DFT results

AgCo3NbNi [R3m] / BEEF-vdW (remark: doubtful) / excess enthalpy over a mechanical mixture of F-43m NbAgCo4 and F-43m NbAgNi4 5.004 meV atom⁻¹
AgCo2NbNi2 [Imm2] / LDA (remark: doubtful) / excess enthalpy over a mechanical mixture of F-43m NbAgCo4 and F-43m NbAgNi4 8.817 meV atom⁻¹